Calculated properties

PBE+D3 predicts that the (11-20) surface of ordered In$_{0.5}$Al$_{0.5}$Sb (space group R3m, rhombohedral) (4.5 Å thick) has an electron affinity of 3.73 eV.
DFT (LDA) gives the (001) surface of Ge (germanium) (hydrogen-terminated film, 10.1 Å thick) an electron affinity of 4.19 eV.
PBE+D3(BJ) predicts that the (11-20) surface of ZnSiN$_2$ (zinc silicon nitride) (space group R3m, rhombohedral) (9.3 Å thick) has an electron affinity of 4.26 eV.
HSE06@PBE predicts that a sheet of AuBr (gold(I) bromide) (space group P4$_2$/ncm, tetragonal) (3 monolayers) has an electron affinity of 3.22 eV.
DFT-PBEsol gives the (100) surface of InGa$_2$Sb$_3$ (space group Imm2, orthorhombic) (4.4 Å thick) an electron affinity of 3.87 eV.
HSEsol gives the (11-20) surface of ordered In$_{0.5}$Ga$_{0.5}$Sb (space group P3m1, trigonal) (9.1 Å thick) an electron affinity of 3.76 eV.
DFT (LDA) predicts that a sheet of Sc2F3Br3 (space group R3) (1 layer) (remark: doubtful) has an electron affinity of 3.70 eV.
r2SCAN+rVV10 gives a sheet of ordered GeSb$_2$Se$_{1.5}$Te$_{2.5}$ (space group Cm, monoclinic) (1 ML) (remark: doubtful) an electron affinity of 5.15 eV.
DFT (LDA) predicts that a sheet of Sb4SeTe5 (space group C2/m) (2 layers) has an electron affinity of 4.77 eV.
DFT-PBE predicts that the (10-10) surface of TiSiC$_2$ (space group P6$_3$mc, hexagonal) (8.4 Å thick) has an electron affinity of 4.37 eV.
LAK predicts that the (010) surface of ordered Mg$_{0.25}$Cd$_{0.25}$Zn$_{0.5}$Te (space group Cm, monoclinic) (8.8 Å thick) has an electron affinity of 3.13 eV.
DFT (LDA) predicts that the (100) surface of ordered Hf$_{0.5}$Ti$_{0.5}$O$_2$ (space group P-42$_1$m, tetragonal) (4.7 Å thick) has an electron affinity of 4.39 eV.